Calculated properties

- Co3Ge2O5Cl4 (space group Cm): r²SCAN+U+rVV10 E_exf 15.9 meV/Å^2